Relaxed structures from a DFT study of an In vacancy near the interface of pseudomorphic In0.5Ga0.5As on InP(001)

They can include metastable forms and reference structures, such as a clean host or a free molecule. Learned potentials proposed many of the starting structures, and made any amorphous part.

A periodic cell (As56Ga24In71P40, charge +3), relaxed in r2SCAN:
191
Lattice="11.8138 0 0 0 11.8138 0 0 0 35.5036" pbc="T T T"
As 4.394 1.587 0.763
As 10.293 1.588 0.774
As 7.446 4.347 0.767
As 1.549 4.36 0.762
As 4.382 7.485 0.768
As 10.302 7.49 0.766
As 1.548 10.257 0.774
As 7.451 10.267 0.766
In 0.005 0.007 2.226
In 5.911 0.01 2.227
Ga 2.963 2.965 2.249
In 0.009 5.913 2.226
In 5.911 5.913 2.224
Ga 8.872 8.875 2.249
Ga 8.865 2.966 2.259
Ga 2.963 8.867 2.259
As 1.611 1.471 3.683
As 7.515 1.469 3.689
As 4.309 4.452 3.689
As 10.217 4.453 3.69
As 1.609 7.375 3.69
As 7.518 7.378 3.68
As 4.311 10.36 3.69
As 10.217 10.36 3.69
In 0.002 2.954 5.149
In 5.91 8.861 5.148
Ga 2.954 0.004 5.172
Ga 8.861 0.004 5.175
In 5.907 2.955 5.151
Ga 2.954 5.91 5.174
Ga 8.861 5.913 5.171
In 0.001 8.862 5.151
As 4.317 1.477 6.618
As 10.225 1.477 6.619
As 1.588 4.432 6.617
As 7.496 4.433 6.616
As 4.319 7.384 6.617
As 10.224 7.384 6.618
As 1.589 10.34 6.617
As 7.495 10.338 6.617
Ga 2.948 2.95 8.076
Ga 8.855 2.951 8.077
In 5.901 5.902 8.096
In 11.808 5.902 8.096
Ga 2.949 8.858 8.077
Ga 8.855 8.857 8.076
In 5.901 11.808 8.096
In 11.808 11.809 8.097
As 1.591 1.48 9.547
As 7.497 1.478 9.548
As 4.303 4.416 9.548
As 10.21 4.417 9.549
As 1.589 7.387 9.548
As 7.497 7.386 9.546
As 4.304 10.324 9.549
As 10.21 10.323 9.547
In 5.894 2.941 11.018
In 11.803 2.943 11.019
Ga 2.941 5.896 11
Ga 8.848 5.898 11
In 5.896 8.848 11.019
In 11.8 8.849 11.02
Ga 2.943 11.805 11
Ga 8.85 11.802 11.001
As 4.304 1.45 12.481
As 10.214 1.448 12.476
As 1.577 4.433 12.479
As 7.482 4.434 12.475
As 4.305 7.355 12.476
As 10.208 7.357 12.481
As 1.576 10.342 12.475
As 7.485 10.337 12.48
Ga 2.936 2.938 13.909
Ga 8.843 2.937 13.897
Ga 2.936 8.845 13.898
Ga 8.84 8.841 13.914
In 5.887 5.887 13.964
In 11.794 5.89 13.963
In 5.89 11.794 13.963
In 11.8 11.799 13.966
As 1.585 1.491 15.416
As 7.493 1.49 15.399
As 4.285 4.383 15.413
As 10.191 4.377 15.402
As 1.583 7.399 15.401
As 7.483 7.389 15.417
As 4.284 10.286 15.403
As 10.197 10.291 15.41
Ga 2.924 5.89 16.82
Ga 8.833 5.869 16.822
Ga 2.938 11.79 16.825
Ga 8.841 11.8 16.817
In 5.887 2.925 16.889
In 11.788 2.936 16.895
In 5.866 8.83 16.896
In 11.8 8.843 16.892
As 4.348 1.351 18.331
As 10.246 1.363 18.334
As 1.515 4.513 18.33
As 7.431 4.479 18.34
As 4.312 7.265 18.343
As 10.251 7.255 18.306
As 1.532 10.412 18.337
As 7.421 10.416 18.304
In 8.826 8.827 19.822
In 2.93 2.93 19.855
In 8.83 2.905 19.906
In 5.859 5.857 19.889
In 11.78 5.891 19.909
In 2.905 8.832 19.91
In 5.893 11.781 19.907
In 11.803 11.804 19.904
P 7.338 7.37 21.332
P 10.314 10.281 21.344
P 7.366 1.406 21.441
P 1.451 1.482 21.396
P 4.403 4.371 21.392
P 10.305 4.415 21.406
P 1.38 7.391 21.44
P 4.446 10.279 21.406
In 11.794 2.963 22.845
In 2.897 5.868 22.808
In 8.766 5.893 22.813
In 2.966 11.798 22.799
In 5.872 2.896 22.852
In 5.891 8.767 22.858
In 11.689 8.854 22.899
In 8.857 11.686 22.855
P 10.275 1.448 24.326
P 7.361 4.382 24.312
P 4.365 7.345 24.312
P 1.468 10.29 24.319
P 4.442 1.403 24.358
P 1.416 4.455 24.357
P 10.063 7.482 24.448
P 7.495 10.073 24.45
In 0.3 0.299 25.536
In 5.92 5.92 25.714
In 3 3 25.781
In 8.862 2.979 25.807
In 11.722 5.959 25.804
P 8.855 8.85 25.807
In 2.979 8.863 25.806
In 5.959 11.721 25.805
P 7.503 7.505 27.032
P 1.526 1.528 27.327
P 7.373 1.481 27.253
P 10.331 4.438 27.278
P 4.476 4.476 27.258
P 1.478 7.377 27.252
P 4.438 10.33 27.279
In 8.876 5.976 28.68
In 5.976 8.877 28.679
In 3.019 0.019 28.767
In 0.018 3.02 28.766
In 5.899 2.996 28.765
In 2.994 5.901 28.765
In 8.604 0.298 29.074
In 0.293 8.608 29.068
P 4.45 1.512 30.242
P 1.508 4.45 30.242
P 7.413 4.492 30.174
P 4.492 7.417 30.174
P 10.4 1.533 30.268
P 10.295 7.401 30.258
P 7.395 10.296 30.259
P 1.526 10.4 30.267
In 5.9 0.026 31.745
In 0.023 5.903 31.743
In 5.924 5.926 31.701
In 0.009 0.012 31.785
In 2.971 2.974 31.769
In 8.864 3.038 31.756
In 3.035 8.866 31.754
In 8.883 8.886 31.831
P 1.495 1.479 33.212
P 7.404 1.491 33.174
P 4.458 4.478 33.187
P 10.357 4.479 33.219
P 1.506 7.388 33.173
P 7.383 7.366 33.205
P 4.457 10.376 33.218
P 10.359 10.379 33.24
In 2.964 0.018 34.748
In 8.862 0.039 34.742
In 0.015 2.967 34.693
In 5.92 2.973 34.669
In 2.972 5.922 34.722
In 0.037 8.863 34.687
In 5.925 8.866 34.695
In 8.864 5.928 34.751

A periodic cell (As56Ga24In71P40, charge +3), relaxed in r2SCAN:
191
Lattice="11.8138 0 0 0 11.8138 0 0 0 35.5036" pbc="T T T"
As 4.37 1.573 0.729
As 10.274 1.575 0.733
As 1.53 4.338 0.731
As 7.44 4.335 0.734
As 4.368 7.483 0.733
As 10.278 7.477 0.727
As 1.532 10.241 0.736
As 7.435 10.245 0.73
In 5.901 0.004 2.171
In 11.808 0.005 2.17
Ga 2.948 2.955 2.214
Ga 8.856 2.955 2.219
In 5.901 5.909 2.17
In 11.808 5.911 2.172
Ga 2.948 8.863 2.22
Ga 8.854 8.861 2.21
As 1.601 1.454 3.661
As 7.508 1.454 3.663
As 4.303 4.452 3.659
As 10.211 4.453 3.662
As 1.601 7.36 3.664
As 7.508 7.361 3.66
As 4.305 10.36 3.663
As 10.21 10.358 3.657
In 5.904 2.956 5.119
In 11.812 2.955 5.118
In 5.905 8.862 5.118
In 11.81 8.863 5.118
Ga 2.952 0.003 5.157
Ga 8.858 0 5.156
Ga 2.952 5.907 5.158
Ga 8.859 5.909 5.157
As 4.321 1.482 6.604
As 10.227 1.482 6.602
As 1.589 4.423 6.604
As 7.497 4.424 6.603
As 4.321 7.388 6.603
As 10.227 7.389 6.603
As 1.59 10.331 6.603
As 7.497 10.33 6.603
In 0 0.001 8.087
In 5.908 0.001 8.087
Ga 2.954 2.955 8.083
Ga 8.861 2.954 8.082
In 0 5.908 8.087
In 5.907 5.908 8.088
Ga 2.954 8.861 8.082
Ga 8.861 8.862 8.081
As 1.599 1.478 9.546
As 7.506 1.478 9.547
As 4.314 4.427 9.547
As 10.222 4.428 9.548
As 1.599 7.386 9.547
As 7.507 7.386 9.547
As 4.316 10.334 9.547
As 10.221 10.334 9.546
Ga 2.956 0 11.025
Ga 8.863 -0.001 11.025
In 0.002 2.953 11.032
In 5.908 2.953 11.032
Ga 2.955 5.908 11.025
Ga 8.862 5.908 11.026
In 0 8.86 11.032
In 5.909 8.86 11.033
As 4.323 1.465 12.492
As 10.231 1.463 12.49
As 1.593 4.44 12.491
As 7.498 4.441 12.489
As 4.324 7.37 12.491
As 10.23 7.372 12.494
As 1.591 10.347 12.488
As 7.501 10.347 12.493
Ga 2.956 2.953 13.949
Ga 8.862 2.952 13.943
Ga 2.955 8.86 13.944
In 0.001 5.904 13.999
In 5.909 5.906 14.001
Ga 8.863 8.86 13.954
In 0.001 11.81 13.999
In 5.908 11.811 13.999
As 1.605 1.502 15.434
As 7.513 1.504 15.429
As 4.31 4.399 15.437
As 10.215 4.397 15.43
As 1.606 7.41 15.429
As 7.511 7.407 15.438
As 4.309 10.304 15.431
As 10.22 10.31 15.441
Ga 8.859 0.003 16.887
In 11.809 2.947 16.946
In 5.913 2.95 16.947
Ga 2.955 5.909 16.882
Ga 8.864 5.901 16.886
Ga 2.955 11.806 16.884
In 0.007 8.854 16.951
In 5.904 8.857 16.95
As 4.377 1.37 18.361
As 10.276 1.381 18.373
As 1.538 4.527 18.357
As 7.454 4.516 18.37
As 4.365 7.282 18.37
As 10.276 7.283 18.36
As 1.55 10.43 18.371
As 7.451 10.429 18.359
In 2.955 2.95 19.929
In 8.863 2.952 19.973
In 5.914 5.906 19.992
In 11.809 5.906 19.993
In 2.959 8.856 19.967
In 8.863 8.858 19.95
In 5.917 11.805 19.995
In 11.81 11.804 19.995
P 1.474 1.5 21.415
P 4.438 4.401 21.416
P 1.451 7.407 21.442
P 7.379 7.406 21.43
P 4.466 10.307 21.448
P 10.346 10.307 21.432
P 7.389 1.468 21.453
P 10.338 4.433 21.453
In 11.808 2.949 22.932
In 5.917 2.955 22.933
In 2.959 5.91 22.891
In 2.954 11.807 22.892
In 8.872 5.967 22.965
In 11.764 8.84 22.995
In 5.963 8.868 23.001
In 8.854 11.75 22.964
P 4.438 1.458 24.359
P 10.343 1.461 24.368
P 1.47 4.449 24.358
P 7.376 4.452 24.37
P 4.433 7.365 24.367
P 1.474 10.356 24.361
P 10.229 7.492 24.49
P 7.494 10.235 24.495
In 2.955 2.955 25.842
In 8.859 2.956 25.824
In 11.769 5.954 25.825
In 2.952 8.863 25.823
In 5.947 11.769 25.833
In 5.959 5.966 25.909
In 11.767 11.764 25.895
P 7.528 7.548 27.083
P 10.197 10.202 27.091
P 1.47 1.479 27.289
P 7.382 1.476 27.293
P 4.43 4.438 27.288
P 10.329 4.443 27.29
P 1.469 7.391 27.292
P 4.431 10.336 27.295
In 8.808 5.995 28.664
In 5.977 8.813 28.669
In 11.733 8.905 28.67
In 8.893 11.738 28.672
In 2.947 0 28.764
In 5.905 2.961 28.764
In 11.802 2.957 28.759
In 2.951 5.914 28.765
P 4.421 1.488 30.231
P 10.318 1.46 30.192
P 1.475 4.427 30.229
P 7.394 4.457 30.193
P 4.445 7.405 30.197
P 10.316 7.407 30.192
P 1.449 10.326 30.196
P 7.392 10.321 30.194
In 11.801 0.001 31.666
In 2.946 2.958 31.726
In 8.85 2.958 31.676
In 5.905 5.917 31.665
In 11.793 5.925 31.657
In 2.946 8.864 31.681
In 8.855 8.866 31.701
In 5.913 11.805 31.658
P 1.461 1.452 33.175
P 7.376 1.459 33.16
P 4.437 4.462 33.172
P 10.335 4.453 33.156
P 1.468 7.366 33.159
P 7.375 7.365 33.173
P 4.428 10.361 33.158
P 10.338 10.362 33.174
In 5.904 2.956 34.619
In 11.802 2.961 34.619
In 5.896 8.863 34.616
In 11.812 8.866 34.618
In 8.854 0.007 34.67
In 2.945 5.914 34.672
In 8.853 5.905 34.667
In 2.948 11.811 34.672

A periodic cell (As56Ga24In71P40, charge +2, net moment 1 μB), relaxed in r2SCAN:
191
Lattice="11.8138 0 0 0 11.8138 0 0 0 35.5036" pbc="T T T"
As 4.404 1.61 0.73
As 10.311 1.634 0.715
As 1.556 4.386 0.725
As 7.467 4.379 0.724
As 4.397 7.52 0.721
As 10.31 7.52 0.728
As 1.561 10.284 0.729
As 7.465 10.289 0.724
In 0.016 0.043 2.16
In 5.924 0.029 2.176
Ga 2.969 2.987 2.204
Ga 8.877 2.989 2.208
In 0.015 5.94 2.176
In 5.92 5.939 2.166
Ga 2.973 8.893 2.209
Ga 8.88 8.897 2.205
As 1.619 1.487 3.655
As 7.528 1.486 3.656
As 4.321 4.477 3.655
As 10.228 4.477 3.66
As 1.62 7.393 3.658
As 7.526 7.393 3.651
As 4.322 10.382 3.66
As 10.23 10.391 3.651
Ga 2.961 0.019 5.146
Ga 8.87 0.021 5.145
In 0.007 2.97 5.115
In 5.914 2.971 5.113
Ga 2.962 5.926 5.146
Ga 8.867 5.927 5.145
In 0.007 8.882 5.111
In 5.915 8.876 5.114
As 4.328 1.492 6.599
As 10.235 1.492 6.601
As 1.597 4.439 6.598
As 7.503 4.439 6.598
As 4.327 7.399 6.6
As 10.235 7.401 6.596
As 1.597 10.347 6.599
As 7.505 10.346 6.596
In 5.906 0 8.081
In 11.812 0.001 8.083
Ga 2.953 2.957 8.071
Ga 8.86 2.957 8.072
In 5.905 5.907 8.082
In 11.811 5.909 8.081
Ga 2.953 8.864 8.072
Ga 8.86 8.864 8.069
As 1.597 1.477 9.542
As 7.503 1.475 9.544
As 4.311 4.421 9.544
As 10.219 4.422 9.545
As 1.595 7.383 9.544
As 7.503 7.384 9.54
As 4.312 10.328 9.545
As 10.218 10.327 9.544
In 5.896 2.936 11.027
In 11.804 2.937 11.028
Ga 2.944 5.893 11.017
Ga 8.85 5.895 11.016
In 5.898 8.843 11.027
In 11.801 8.844 11.029
Ga 2.944 11.802 11.017
Ga 8.853 11.798 11.018
As 4.31 1.444 12.492
As 10.22 1.44 12.491
As 1.581 4.421 12.49
As 7.485 4.423 12.487
As 4.311 7.348 12.489
As 10.213 7.351 12.492
As 1.578 10.33 12.488
As 7.489 10.324 12.49
Ga 2.936 2.924 13.946
Ga 8.843 2.923 13.935
Ga 2.935 8.831 13.936
In 5.886 5.872 13.998
In 11.793 5.875 13.992
Ga 8.841 8.828 13.951
In 5.889 11.779 13.992
In 11.797 11.78 14.002
As 1.587 1.47 15.441
As 7.491 1.469 15.425
As 4.288 4.364 15.443
As 10.195 4.361 15.428
As 1.582 7.378 15.426
As 7.485 7.369 15.444
As 4.287 10.27 15.429
As 10.197 10.267 15.444
In 5.883 2.897 16.943
In 11.785 2.911 16.944
Ga 8.834 5.848 16.88
Ga 2.917 5.867 16.876
In 5.867 8.81 16.945
Ga 2.935 11.766 16.88
Ga 8.835 11.777 16.874
In 11.794 8.807 16.95
As 4.348 1.321 18.376
As 10.246 1.335 18.37
As 7.437 4.446 18.377
As 1.508 4.484 18.372
As 4.308 7.247 18.376
As 10.255 7.213 18.365
As 1.521 10.386 18.371
As 7.414 10.39 18.351
In 2.911 2.889 19.925
In 5.854 5.827 19.936
In 8.834 8.808 19.893
In 8.833 2.871 19.98
In 11.763 5.822 20.007
In 2.893 8.805 19.974
In 5.877 11.741 19.994
In 11.79 11.767 19.975
P 1.433 1.444 21.448
P 4.4 4.338 21.418
P 7.338 7.335 21.358
P 10.307 10.257 21.407
P 7.379 1.364 21.489
P 10.322 4.314 21.504
P 1.364 7.363 21.477
P 4.396 10.264 21.469
In 5.871 2.86 22.896
In 2.88 5.827 22.854
In 8.772 5.851 22.855
In 5.875 8.739 22.884
In 2.884 11.756 22.932
In 11.769 2.808 23.028
In 11.72 8.856 22.989
In 8.894 11.695 22.977
P 7.368 4.337 24.337
P 4.37 7.3 24.32
P 4.431 1.382 24.384
P 1.401 4.422 24.389
P 1.383 10.322 24.449
P 10.055 7.447 24.458
P 7.461 10.051 24.456
P 10.371 1.246 24.557
In 5.898 5.86 25.745
In 2.942 2.93 25.822
In 8.896 2.908 25.805
In 2.935 8.815 25.783
P 8.81 8.804 25.795
In 5.937 11.698 25.848
In 11.746 5.963 25.857
In 11.712 11.494 26.256
P 7.469 7.473 27.025
P 1.476 1.463 27.299
P 7.385 1.457 27.264
P 10.322 4.426 27.285
P 4.42 4.458 27.272
P 1.405 7.463 27.293
P 4.382 10.323 27.282
In 11.754 9.274 28.466
In 0.063 3.005 28.737
In 2.939 5.978 28.737
In 8.931 6.04 28.686
In 5.967 8.903 28.651
In 2.991 0.072 28.797
In 5.925 3.014 28.75
In 8.79 0.203 28.931
P 10.409 7.618 30.044
P 7.439 4.529 30.148
P 4.477 1.55 30.24
P 1.505 4.488 30.221
P 4.495 7.435 30.154
P 7.424 10.332 30.198
P 1.504 10.38 30.205
P 10.413 1.562 30.262
In 0.017 6.063 31.575
In 0.062 0.024 31.71
In 5.944 0.051 31.687
In 2.978 3.016 31.727
In 8.885 3.069 31.709
In 5.938 5.953 31.658
In 3.001 8.903 31.666
In 8.925 8.886 31.703
P 7.426 1.521 33.149
P 10.392 4.577 33.118
P 1.508 7.424 33.136
P 7.413 7.408 33.148
P 1.503 1.514 33.183
P 4.472 4.51 33.166
P 4.467 10.399 33.154
P 10.367 10.404 33.175
In 0.017 3.037 34.599
In 5.933 2.997 34.623
In 0.035 8.903 34.621
In 5.939 8.902 34.617
In 2.985 0.042 34.679
In 8.889 0.055 34.679
In 2.97 5.957 34.666
In 8.885 5.959 34.674

A periodic cell (As56Ga24In71P40, charge -2, net moment 1 μB), relaxed in r2SCAN:
191
Lattice="11.8138 0 0 0 11.8138 0 0 0 35.5036" pbc="T T T"
As 4.387 1.555 0.727
As 10.295 1.556 0.739
As 1.549 4.321 0.723
As 7.454 4.323 0.739
As 4.388 7.462 0.739
As 10.295 7.46 0.729
As 1.546 10.229 0.739
As 7.453 10.23 0.717
Ga 2.966 2.941 2.203
Ga 8.873 2.943 2.212
In 0.015 5.891 2.167
In 5.921 5.895 2.178
Ga 2.965 8.848 2.212
Ga 8.87 8.851 2.2
In 0.011 11.799 2.178
In 5.921 11.799 2.165
As 1.61 1.454 3.665
As 7.514 1.45 3.664
As 4.311 4.439 3.665
As 10.221 4.443 3.667
As 1.607 7.357 3.666
As 7.518 7.363 3.665
As 4.314 10.349 3.665
As 10.215 10.345 3.665
In 0.007 2.947 5.124
In 5.912 2.947 5.122
Ga 2.958 5.901 5.15
Ga 8.867 5.905 5.149
In 0.003 8.853 5.123
In 5.913 8.856 5.124
Ga 2.959 11.81 5.148
Ga 8.864 11.809 5.149
As 4.318 1.478 6.61
As 10.225 1.478 6.609
As 1.588 4.431 6.61
As 7.494 4.433 6.606
As 4.318 7.385 6.609
As 10.224 7.386 6.612
As 1.586 10.338 6.606
As 7.494 10.338 6.611
In 5.904 0.003 8.096
In 11.811 0.002 8.096
Ga 2.951 2.957 8.078
Ga 8.858 2.959 8.074
In 5.905 5.91 8.096
In 11.812 5.909 8.096
Ga 2.95 8.864 8.074
Ga 8.857 8.865 8.079
As 1.587 1.495 9.554
As 7.494 1.498 9.55
As 4.303 4.43 9.555
As 10.209 4.43 9.553
As 1.588 7.402 9.552
As 7.494 7.404 9.556
As 4.301 10.336 9.552
As 10.209 10.338 9.557
Ga 2.943 0.011 11.023
Ga 8.847 0.015 11.023
In 5.899 2.964 11.047
In 11.804 2.964 11.047
Ga 2.943 5.919 11.023
Ga 8.852 5.919 11.024
In 5.896 8.874 11.048
In 11.804 8.869 11.046
As 4.304 1.473 12.498
As 10.208 1.477 12.5
As 1.573 4.467 12.499
As 7.481 4.466 12.498
As 4.301 7.382 12.498
As 10.211 7.381 12.501
As 1.573 10.371 12.498
As 7.474 10.382 12.5
Ga 2.938 2.972 13.947
Ga 8.839 8.884 13.944
In 5.885 0.024 14.031
In 11.793 0.015 14.015
Ga 8.843 2.975 13.956
In 5.893 5.928 14.016
In 11.797 5.924 14.024
Ga 2.935 8.878 13.953
As 1.578 1.534 15.434
As 4.288 4.417 15.438
As 1.577 7.445 15.449
As 7.485 7.452 15.436
As 4.277 10.322 15.449
As 10.185 10.324 15.439
As 7.486 1.545 15.453
As 10.187 4.422 15.452
Ga 2.91 0.018 16.894
Ga 8.833 0.021 16.894
Ga 2.941 5.932 16.884
Ga 8.832 5.948 16.895
In 5.894 3.002 16.986
In 11.788 2.966 16.966
In 5.886 8.889 16.975
In 11.78 8.887 16.976
As 4.349 1.389 18.351
As 10.241 1.397 18.378
As 1.517 4.561 18.357
As 7.421 4.608 18.396
As 4.341 7.309 18.379
As 10.222 7.332 18.397
As 1.479 10.478 18.392
As 7.432 10.46 18.384
In 2.938 2.97 19.913
In 8.828 2.991 19.945
In 2.917 8.894 19.943
In 5.881 0.028 20.009
In 11.784 5.935 19.985
In 8.821 8.905 20.026
In 5.913 6.016 20.062
In 11.711 11.807 20.059
P 1.448 1.515 21.396
P 7.379 1.523 21.415
P 4.422 4.433 21.396
P 10.319 4.45 21.438
P 1.423 7.436 21.435
P 4.423 10.306 21.419
P 7.31 7.543 21.576
P 10.213 10.387 21.572
In 2.965 0.033 22.86
In 5.87 2.945 22.901
In 0.01 2.979 22.91
In 2.924 5.9 22.866
In 8.868 5.993 22.932
In 11.726 8.854 22.971
In 8.616 0.006 23.187
In 5.892 9.094 23.223
P 10.372 1.501 24.349
P 7.418 4.417 24.344
P 4.39 7.334 24.347
P 1.502 10.315 24.344
P 4.569 1.323 24.359
P 1.536 4.386 24.361
P 10.249 7.455 24.508
In 6.455 11.251 25.153
In 3.061 2.844 25.761
In 8.864 2.901 25.848
In 0.012 5.893 25.758
In 5.985 5.962 25.768
In 3.004 8.857 25.849
In 11.761 11.736 25.77
P 8.611 9.114 26.027
P 7.33 1.277 27.089
P 4.62 10.389 27.098
P 4.516 4.413 27.248
P 7.567 7.534 27.245
P 10.192 10.152 27.247
P 1.492 1.393 27.252
P 10.385 4.399 27.274
P 1.506 7.334 27.274
In 5.978 2.828 28.625
In 3.071 11.741 28.633
In 0.048 2.904 28.715
In 3.003 5.856 28.714
In 8.944 5.904 28.718
In 0.003 8.774 28.719
In 5.916 8.903 28.683
In 8.817 11.802 28.684
P 7.415 4.382 30.135
P 1.517 10.3 30.14
P 4.458 1.45 30.185
P 10.351 1.433 30.18
P 1.518 4.386 30.211
P 4.475 7.369 30.179
P 7.405 10.311 30.233
P 10.361 7.36 30.269
In 5.945 5.862 31.617
In 0.041 11.775 31.62
In 2.994 2.913 31.681
In 8.888 2.933 31.653
In 0.043 5.863 31.678
In 2.974 8.831 31.654
In 8.871 8.848 31.716
In 5.923 11.797 31.662
P 1.493 1.422 33.154
P 7.405 1.447 33.158
P 4.467 4.43 33.155
P 10.36 4.416 33.166
P 1.507 7.343 33.167
P 7.39 7.322 33.164
P 4.443 10.331 33.158
P 10.379 10.346 33.166
In 0.022 2.919 34.611
In 5.932 2.936 34.614
In 0.025 8.839 34.614
In 5.917 8.832 34.606
In 2.987 5.885 34.662
In 8.88 5.881 34.665
In 2.969 11.787 34.664
In 8.886 11.803 34.658

A periodic cell (As56Ga24In71P40, charge +1), relaxed in r2SCAN:
191
Lattice="11.8138 0 0 0 11.8138 0 0 0 35.5036" pbc="T T T"
As 4.407 1.606 0.735
As 10.313 1.63 0.719
As 1.557 4.385 0.729
As 7.469 4.378 0.728
As 4.4 7.516 0.725
As 10.313 7.516 0.732
As 1.563 10.284 0.733
As 7.466 10.288 0.728
In 0.019 0.04 2.171
In 5.926 0.027 2.186
Ga 2.971 2.985 2.21
Ga 8.88 2.987 2.214
In 0.017 5.938 2.186
In 5.922 5.937 2.176
Ga 2.975 8.89 2.215
Ga 8.882 8.895 2.211
As 1.621 1.488 3.66
As 7.529 1.487 3.661
As 4.322 4.472 3.66
As 10.229 4.472 3.666
As 1.622 7.394 3.663
As 7.527 7.394 3.657
As 4.323 10.378 3.666
As 10.232 10.386 3.657
Ga 2.963 0.017 5.148
Ga 8.872 0.018 5.148
In 0.009 2.968 5.124
In 5.916 2.969 5.122
Ga 2.964 5.924 5.148
Ga 8.869 5.925 5.147
In 0.009 8.88 5.12
In 5.917 8.873 5.124
As 4.328 1.488 6.604
As 10.235 1.488 6.607
As 1.598 4.441 6.604
As 7.504 4.441 6.603
As 4.328 7.394 6.606
As 10.235 7.397 6.602
As 1.597 10.349 6.604
As 7.505 10.348 6.602
In 0 -0.001 8.088
In 5.907 -0.001 8.086
Ga 2.954 2.955 8.068
Ga 8.861 2.956 8.07
In 5.906 5.905 8.087
In 11.812 5.907 8.086
Ga 2.954 8.862 8.07
Ga 8.861 8.863 8.067
As 1.597 1.481 9.546
As 7.503 1.479 9.548
As 4.31 4.417 9.548
As 10.217 4.419 9.549
As 1.595 7.387 9.548
As 7.503 7.387 9.544
As 4.311 10.325 9.549
As 10.217 10.324 9.548
In 5.896 2.937 11.028
In 11.805 2.937 11.029
Ga 2.944 5.892 11.009
Ga 8.85 5.895 11.008
In 5.898 8.843 11.027
In 11.802 8.844 11.03
Ga 2.944 11.802 11.009
Ga 8.853 11.798 11.011
As 4.307 1.442 12.493
As 10.218 1.438 12.493
As 1.58 4.425 12.492
As 7.484 4.427 12.489
As 4.309 7.347 12.491
As 10.211 7.349 12.493
As 1.577 10.335 12.49
As 7.488 10.329 12.492
Ga 2.935 2.925 13.935
Ga 8.842 2.924 13.924
Ga 2.934 8.832 13.925
Ga 8.84 8.829 13.94
In 5.885 5.873 13.993
In 11.792 5.876 13.988
In 5.888 11.78 13.987
In 11.796 11.781 13.998
As 1.585 1.474 15.441
As 7.49 1.474 15.425
As 4.285 4.364 15.443
As 10.192 4.361 15.428
As 1.58 7.383 15.426
As 7.484 7.374 15.444
As 4.284 10.27 15.429
As 10.195 10.267 15.444
In 5.882 2.899 16.935
In 11.783 2.913 16.937
Ga 2.916 5.869 16.863
Ga 8.832 5.85 16.867
In 5.865 8.812 16.938
In 11.793 8.809 16.943
Ga 2.933 11.768 16.867
Ga 8.833 11.778 16.862
As 4.345 1.322 18.374
As 10.243 1.336 18.369
As 7.435 4.45 18.375
As 1.508 4.488 18.37
As 4.305 7.248 18.374
As 10.252 7.214 18.363
As 1.521 10.39 18.37
As 7.413 10.394 18.35
In 2.909 2.891 19.914
In 5.852 5.829 19.926
In 8.832 8.81 19.882
In 8.831 2.873 19.968
In 11.761 5.824 19.996
In 2.891 8.806 19.963
In 5.875 11.743 19.983
In 11.788 11.769 19.965
P 1.432 1.447 21.446
P 4.398 4.34 21.416
P 7.335 7.337 21.356
P 10.306 10.259 21.404
P 7.376 1.366 21.487
P 10.319 4.316 21.501
P 1.362 7.364 21.475
P 4.394 10.265 21.467
In 2.878 5.829 22.846
In 8.77 5.851 22.847
In 5.868 2.862 22.89
In 5.872 8.741 22.878
In 2.882 11.758 22.925
In 11.767 2.812 23.02
In 11.719 8.858 22.982
In 8.892 11.696 22.967
P 7.366 4.339 24.336
P 4.367 7.301 24.319
P 4.43 1.383 24.383
P 1.4 4.424 24.388
P 1.381 10.324 24.449
P 10.053 7.448 24.455
P 7.46 10.051 24.454
P 10.368 1.248 24.553
In 5.896 5.862 25.741
In 2.942 2.931 25.819
In 8.894 2.909 25.801
In 2.933 8.816 25.781
P 8.809 8.804 25.793
In 5.937 11.699 25.844
In 11.744 5.965 25.853
In 11.708 11.5 26.251
P 7.468 7.472 27.025
P 1.477 1.463 27.3
P 7.387 1.455 27.265
P 10.323 4.426 27.284
P 4.421 4.458 27.273
P 1.403 7.465 27.293
P 4.383 10.323 27.282
In 11.751 9.275 28.469
In 0.063 3.006 28.739
In 2.94 5.979 28.736
In 8.931 6.039 28.686
In 5.968 8.903 28.652
In 2.992 0.071 28.796
In 5.927 3.012 28.75
In 8.802 0.194 28.922
P 10.409 7.616 30.046
P 7.44 4.528 30.149
P 4.478 1.548 30.24
P 1.506 4.488 30.222
P 4.496 7.435 30.154
P 7.429 10.333 30.196
P 1.505 10.38 30.206
P 10.414 1.561 30.262
In 0.018 6.061 31.581
In 0.063 0.024 31.714
In 5.947 0.05 31.689
In 2.979 3.015 31.731
In 8.885 3.067 31.712
In 5.939 5.952 31.662
In 3.002 8.902 31.671
In 8.925 8.885 31.706
P 10.393 4.573 33.12
P 1.51 7.423 33.139
P 1.506 1.513 33.185
P 7.427 1.52 33.151
P 4.474 4.508 33.168
P 7.414 7.407 33.15
P 4.47 10.398 33.155
P 10.368 10.402 33.177
In 0.019 3.035 34.607
In 5.935 2.995 34.63
In 0.037 8.901 34.629
In 5.941 8.9 34.625
In 2.988 0.041 34.686
In 8.891 0.053 34.686
In 2.972 5.956 34.673
In 8.887 5.957 34.681
